SrSnO3 (Imma), (121) surface, outermost layer 2 O, subsurface O | r2SCAN | surface energy: 1.40 J/m²
beta1-NiZn, (101) surface, outermost layer NiZn, subsurface NiZn | r2SCAN | surface energy: 1.67 J/m²
Cs2KCoF6 (Immm), (101) surface, ending in half a plane of K over Cs | r2SCAN+U | surface energy: 0.37 J/m²
SrAg (Pnma), (001) surface, outermost layer half a layer of SrAg, subsurface SrAg, SrAg, SrAg and SrAg | r2SCAN | surface energy: 0.52 J/m²
Zn3Ta2O8 (C2/c), (001) surface, ending in half a plane of Zn over O, O, Ta, 2 O, Zn, 2 O, Ta, O, O, 2 Zn and O | r2SCAN | surface energy: 1.02 J/m²
BaZr2F10 (C2/c), (11-2) surface, outermost layer F (out of 3 F), subsurface 2 F, 2 F (out of 3 F) and F | r2SCAN | surface energy: 0.34 J/m²
NaAgF4 (I4/mcm), (001) surface, ending in half a plane of Ag over 2 F | r2SCAN | surface energy: 0.49 J/m²
BaCu2O2 (I41/amd), (100) surface, ending in half a plane of Cu over BaCuO2 | r2SCAN | surface energy: 0.66 J/m²